First-principles data

1. unsupported 4-cation-layer slab model of the rutile (P42/mnm) TiO$_{2}$ (110) surface, 2×1 supercell, 2 HCl adsorbed on each surface per 38 Å² cell: r2SCAN+rVV10 (remark: not checked against measurements) in-plane surface stress τ in the direction of the 5.90 Å cell vector (positive in tension) -2.13 N/m, surface stress perpendicular to the 5.90 Å cell edge (tensile positive) 0.22 N/m, magnitude of the surface stress f$_{xy}$ (x along the 5.90 Å cell edge) 0.01 N/m